Crystal  Symmetry  System  Theory  Mean density of states in a window of roughly ±0.2 eV centred on E_F [states/eV per atom]
tetragonal intermetallic LuCoGa₅  P4/mmm  -  PBE  0.302
Pb5C3Ge2  P3m1  at 1 GPa  PBEsol  0.282